Computed values

We ran ωB97X-D3(BJ) on gaseous YCl3(NCMe)⁻ (doublet, rearranged, anion of: (acetonitrile)trichloroyttrium) and found that its Hirshfeld charge of the yttrium atom is 0.53 e, its Hirshfeld partial charge on each chlorine atom is -0.40 e, its net Hirshfeld spin population at the Y site is 0.15 and its Hirshfeld ρs per Cl atom is 0.01.

We ran ωB97X-D3(BJ) on gaseous YH(OiPr)2⁺ (doublet, rearranged, cation of: hydridodiisopropoxoyttrium) and found that its Hirshfeld charge of the yttrium atom is 0.78 e and its net Hirshfeld spin population at the Y site is 0.95.

We ran ωB97X-D3(BJ) on gaseous YPhCl2 (name: dichloro(phenyl)yttrium) and found that its Hirshfeld charge of the yttrium atom is 0.79 e, its HPA charge on the phenyl ligand is -0.16 e and its Hirshfeld partial charge on each chlorine atom is -0.32 e.

We ran ωB97X-D3(BJ) on gaseous Y(OEt)3⁺ (doublet, cation of: triethoxoyttrium) and found that its Hirshfeld charge of the yttrium atom is 1.07 e, its least positive Hirshfeld charge on one ethoxo ligand is -0.20 e, its most positive Hirshfeld charge on one ethoxo ligand is 0.34 e, its net Hirshfeld spin population at the Y site is 0.01, its lowest Hirshfeld spin population on one ethoxo ligand is 0.01 and its highest Hirshfeld spin population on one ethoxo ligand is 0.96.